the reaction O2* → 2 O* on Ru(0001) precovered with 9.8 CO per nm², 1.02 nm² cell / harmonic transition-state theory on RPBE//rev-vdW-DF2 (remark: any barrier to entering the layer is left out) / common logarithm of the reaction probability per surface collision from the gas phase at 300 °C, layer blocking not included 0.0
ferroelectric orthorhombic hafnium oxide, Ti atom occupying a Hf lattice site adjacent to a H interstitial (Ti_Hf–H_i), charge -3, spin 1, about C1 symmetry, nucleus: O with 3 Hf at 2.04 to 2.32 Å, 1 H at 2.15 Å and 1 Ti at 2.25 Å, 2.25 Å from the atom with the most spin / PBEsol on HSE06 geometries (remark: the electron may be partly the host's own) / isotropic hyperfine interaction with the oxygen-17 nucleus 2.40 MHz / A_dip(¹⁷O) (A∥ = A_iso + 2A_dip) -0.67 MHz / ¹⁷O NQCC 0.64 MHz / integrated spin magnetization in the atom's Voronoi volume 0.029 electrons
a-InGaZnO (In:Ga:Zn = 4:2:3), In atom (neighbours O at 2.03, 2.13, 2.15, 2.20 and 2.21 Å; nearest metal Ga at 2.96 Å; 4.95 Å from the defect) at an O vacancy holding one H (charge 0; as H on metal; the missing O was bonded to 1 In, 1 Ga and 1 Zn; nearest metals Ga at 2.1 Å, Zn at 2.2 Å, In at 2.5 Å, Zn at 3.0 Å and Zn at 3.5 Å) / HSE06 on r²SCAN geometries (remark: not checked against measurements; a learned potential made the glass; it may ionize in a larger cell; this method's Ga and In couplings were 30 to 70% too small in two measured radicals; the isotropic part lacks core polarization; this form is never the stable one in HSE06) / isotropic hyperfine interaction with the indium-115 nucleus 197 MHz / smallest-magnitude principal value of the ¹¹⁵In hyperfine tensor 186 MHz / ¹¹⁵In hyperfine coupling tensor principal component (intermediate in magnitude) 187 MHz / ¹¹⁵In hyperfine interaction along the principal axis of strongest coupling 219 MHz
α-alumina, F atom occupying an O lattice site adjacent to a F atom occupying an O lattice site (F_O–F_O), charge -1, spin 1/2, about C1 symmetry, nucleus: O with 4 Al at 1.80 to 2.06 Å, 2.97 Å from the atom with the most spin / r²SCAN on HSE06 geometries (remark: this charge is never the stable one; in a test radical the isotropic part was over 25% off the all-electron value) / isotropic hyperfine interaction with the oxygen-17 nucleus -88.4 MHz / A_dip(¹⁷O) (A∥ = A_iso + 2A_dip) -8.26 MHz
wet-etch step in which H3PO4 in water breaks the Mo-O bond of the MoO3 cluster model MoO2(OH)-OMoO2OH, 4 further explicit waters, etchant at 1 mol/L, a path on which the metal first binds the new group / ωB97M-V/SMD//B3LYP-D4 (remark: this method missed its lab check; the metal has fewer neighbors than in many solids, so may react far more easily than its film; the metal may hold too few waters; ωB97M-V's barriers on metals are below measured ones; forms with a further bridge, which can be much lower, were left out) / activation free energy at 25 °C (largest rise from the reactants or any earlier minimum) 45.0 kJ/mol / decadic logarithm of the Eyring–Polanyi rate per bond in s⁻¹ at 25 °C with etchant at 1 mol dm⁻³ 4.9
V_O near the Al2O3/GaAs(001) interface (Ga-terminated GaAs), 4.7 Å into the amorphous Al2O3 from interface 2, the lower cation-terminated (001) face of GaAs against Al2O3, at a site bonded to 4 Al / r²SCAN (remark: one site in one model; one charge is only metastable; includes a wider rearrangement of the stack; not converged with the cell's size; a lower structure may be missing; the same calculation in HSE06 missed its lab check) / +2/+1 trap level above the GaAs valence band edge 1.25 eV / +2/0 trap level above the GaAs valence band edge 1.00 eV
O_i in a-In-Ga-Zn-O (In:Ga:Zn = 3:1:1), mean over sites / DD-PBE0 + transition-state theory with r²SCAN prefactors (remark: a learned potential made the glass; not checked against measurements; it may sooner change its charge at most sites; a lower hop is often missed) / log10 of the per-second rate at which the O–O bond moves to another pair of O by its lowest-barrier path, charge state 0, at 100 °C -5.8 / log10 of the per-second rate at which the O–O bond moves to another pair of O by its lowest-barrier path, charge state 0, at 250 °C -0.3 / log10 of the per-second rate at which the O–O bond moves to another pair of O by its lowest-barrier path, charge state 0, at 400 °C 2.8
noncentrosymmetric orthorhombic Pca2₁ polymorph of Hf0.5Zr0.5O2, (011) film at +3% biaxial strain, one quasi-random Hf16Zr16O64 cell, uniform polarization reversal with oxygen crossing the cation planes, through Pbcm / r²SCAN+rVV10 / average anion displacement during polarization switching, measured against the cations 0.777 Å / effective charge of an anion over its travel -2.06 e
gaseous CH3N(CH3)Si(CH3)2SiHClCH3 / ωB97X-D3(BJ) / electric dipole moment 2.18 D
organosilicate glass (SiCOH) with one methyl group to three Si (modelled as Si30C10O55H30), reaction Si-O + CH3OH → Si-OCH3 + H-O of one molecule with one Si-O bond, at one 1.62 Å bond picked for a low transition state, with the attacked Si bonded to 4 O, and the leaving O to 2 Si at an angle of 122° to the bond / r²SCAN+rVV10 (remark: the glass is a bond-switching model; a higher saddle may lie on the way) / ZPE(TS) − ZPE(free gas) − ZPE(empty glass) -0.04 eV
beta-Si3N4 [P63/m], Al on Si's site next to Si on N's site, charge +1, spin 1/2, on the N site with 3 Si at a mean 1.73 Å, about C1 symmetry, nucleus: Si with 4 N at 1.71 to 1.76 Å, 4.13 Å from the atom with the most spin / PBEsol on HSE06 geometries (remark: this charge is never the stable one; the isotropic part lacks core polarization) / Si-29 contact hyperfine constant -16.1 MHz / axial component b of the ²⁹Si hyperfine tensor (A∥ = a + 2b) -1.60 MHz
a free-standing (101) film of 8 cation layers cut from polar orthorhombic (Pca21) Hf0.5Zr0.5O2, polar axis c, Hf and Zr in alternate planes, with 3 HF taken up on each face per 37 Å² cell / one-shot HSE06 on r²SCAN+rVV10 orbitals and geometries (remark: not checked against measurements; it may have no barrier to the lower form; sensitive to the arrangement of H; only metastable; the k-mesh can miss a band edge) / ionization potential (IP) on the positive-polarization side 6.18 eV / VBM depth below the vacuum level of the negative polar face 8.67 eV / E_vac − E_CBM at the positive polar face 1.56 eV / χ (P⁻ surface) 4.04 eV / calculated energy band gap (counting any surface states) 4.6 eV